Simulation summary

* SrRuO3(100) on top of SiGe(110): r2SCAN+rVV10 with HSE06 band edges (remark: this method failed a lab check: a barrier's change between two metals on one substrate) n-type barrier height 0.84 eV, p-type barrier height 0.17 eV
* SrF2(111)/WC(10-10) interface: r2SCAN+rVV10 (remark: this method missed its lab check) total (electronic + ionic) out-of-plane dielectric constant of the film 6.39
* AlAs0.4375Sb0.5625/Zn0.625Cd0.125Mg0.25S0.3125Te0.6875 on InAs(110): HSE06 + spin-orbit coupling valence band offset ΔE_v (positive if lower in Zn0.625Cd0.125Mg0.25S0.3125Te0.6875) 0.684 eV, calculated band gap E_g of AlAs0.4375Sb0.5625 1.442 eV, calculated band gap E_g of Zn0.625Cd0.125Mg0.25S0.3125Te0.6875 1.702 eV
* Ru(0001) on top of AlF3(11−20) (rhombohedral trifluoride structure): r2SCAN+rVV10 with HSE06 band edges n-type barrier height 2.92 eV